Simulation summary

At the r²SCAN level, ZrOsSi (zirconium osmium silicide) in Pnma shows a G-modulus of 110 GPa and a Young modulus of 281 GPa.

At the r2SCAN+rVV10 level, Tl2BiTe3 (thallium bismuth telluride) in Immm shows a G-modulus of 14 GPa and a Young modulus of 36 GPa.

At the r2SCAN+rVV10 level, Mg2Ga2Se5 in P-3m1 shows a G-modulus of 23 GPa and a Young modulus of 57 GPa.

According to r²SCAN, ErCoSn intermetallic in Pnma has a G-modulus of 52 GPa and a Young modulus of 127 GPa.

At the r²SCAN level, Ni5Pt6 intermetallic in P1 shows a G-modulus of 80 GPa and a Young modulus of 215 GPa.

At the r²SCAN level, L10 MnAl shows a G-modulus of 83 GPa and a Young modulus of 193 GPa.

According to r²SCAN, Ti3Co4Zn intermetallic in R-3m has a G-modulus of 93 GPa and a Young modulus of 235 GPa.

According to r²SCAN, Mg2TeO5 in C2/c has a G-modulus of 75 GPa and a Young modulus of 190 GPa.

At the r2SCAN+rVV10 level, Sc4BiS2 in P63/mmc shows a G-modulus of 43 GPa and a Young modulus of 111 GPa.

According to r2SCAN+rVV10, Sr2Sb (strontium antimonide) in I4/mmm has a G-modulus of 23 GPa and a Young modulus of 55 GPa.

According to r2SCAN+rVV10, GeTe2 in Fdd2 has a G-modulus of 10 GPa and a Young modulus of 25 GPa.

At the r2SCAN+rVV10 level, ErBiCl6 (erbium bismuth chloride) in Amm2 shows a G-modulus of 17 GPa and a Young modulus of 43 GPa.

According to GGA-PBEsol, Cr2B (chromium boride) in I4/mcm has a G-modulus of 200 GPa and a Young modulus of 495 GPa.

According to GGA-PBEsol, Ti6ZnSb (titanium zinc antimonide) in Pm-3 has a G-modulus of 57 GPa and a Young modulus of 147 GPa.

According to r²SCAN, La3Pd4 intermetallic in R-3 has a G-modulus of 17 GPa and a Young modulus of 47 GPa.

At the r2SCAN+rVV10 level, LaBiSe3 in Pnma shows a G-modulus of 24 GPa and a Young modulus of 63 GPa.